Calculated properties

aminated (001)-oriented monoclinic HfO2 with surface densities of 3.8 nm⁻² for bridging NH2 and 3.8 nm⁻² for bridging OH, F atom (bonded to B, and to Hf of the surface) of intact adsorbed BF3, areal coverage of 0.95 per square nanometer by PBEsol ΔSCF on r²SCAN+rVV10 geometries (remark: its lab check passed, but had no case like this; the surface is metastable, as it has a lower form) → F 1s core-level binding energy (CLBE, from the surface's pre-adsorption vacuum level, aligned to one measured peak) 690.42 eV